[r²SCAN] LaRhCuP2 [I-4m2]: 5d orbital population per La atom (occupied states) = 2.3, La 5d-band center vs. EF (occupied states) = -3.33 eV, 4f orbital population per La atom (occupied states) = 0.2, La 4f-band center vs. EF (occupied states) = -2.27 eV, 4d orbital population per Rh atom (occupied states) = 8.4, Rh 4d-band center vs. EF (occupied states) = -2.90 eV